| crystal | space group | case | functional | result |
|---|---|---|---|---|
| cubic Ru1 Si1 V1 | F-43m, #216 | - | DFT-r2SCAN | DOS near E$_F$ (about ±0.2 eV) 1.431 states/eV per atom; average Fermi velocity 2.394 10⁵ m/s; G$_{Hill}$ 33.09 GPa; isotropic Young's modulus in the Voigt–Reuss–Hill (VRH) scheme 94.00 GPa; elastic tensor component C$_{11}$ 232.7 GPa; elastic tensor component C$_{12}$ 178.8 GPa |
| trigonal Ag1 Ga2 Ti1 | P3m1, #156 | - | DFT-PBEsol | DOS near E$_F$ (about ±0.2 eV) 0.832 states/eV per atom; ħω_p (directional average) 3.643 eV; unscreened plasma energy in the basal plane 3.975 eV; Drude plasma frequency for light polarized along c 2.865 eV; orientation-averaged ρλ product 12.83 10⁻¹⁶ Ω m²; ρλ perpendicular to the c-axis 11.26 10⁻¹⁶ Ω m² |
| C15 YIr2 | Fd-3m | - | DFT-PBE | DOS near E$_F$ (about ±0.2 eV) 0.598 states/eV per atom |
| trigonal Au1 In1 Pd2 | P-3m1, #164 | - | DFT-PBE | DOS near E$_F$ (about ±0.2 eV) 0.437 states/eV per atom |
| Ag2InGa | P4/mmm | - | PBE+SOC | DOS near E$_F$ (about ±0.2 eV) 0.336 states/eV per atom |
| TaW2 | I4/mmm | - | DFT-PBEsol | DOS near E$_F$ (about ±0.2 eV) 0.376 states/eV per atom; average Fermi velocity 8.326 10⁵ m/s; ħω_p (directional average) 6.916 eV; unscreened plasma energy in the basal plane 7.101 eV; Drude plasma frequency for light polarized along c 6.530 eV; orientation-averaged ρλ product 9.643 10⁻¹⁶ Ω m² |
| TiTaCN | P4/mmm | on the lattice of HfTaCN | SCAN | DOS near E$_F$ (about ±0.2 eV) 0.391 states/eV per atom; average Fermi velocity 7.312 10⁵ m/s |
| hcp Re | P63/mmc | - | optB88-vdW | DOS near E$_F$ (about ±0.2 eV) 0.825 states/eV per atom; ħω_p (directional average) 7.612 eV; unscreened plasma energy in the basal plane 6.995 eV; Drude plasma frequency for light polarized along c 8.716 eV; orientation-averaged ρλ product 5.855 10⁻¹⁶ Ω m²; ρλ perpendicular to the c-axis 6.898 10⁻¹⁶ Ω m² |